Computed values

According to LDA, the (010) surface of Au3Ag4 [Immm] (10.2 Å film) has a N(E) within ~0.2 eV of E_F of 0.278 states/eV per atom. At the optB88-vdW level, Ta₂CN(11-20) surface [P-6m2] (7.4 Å film) shows a N(E) within ~0.2 eV of E_F of 0.573 states/eV per atom.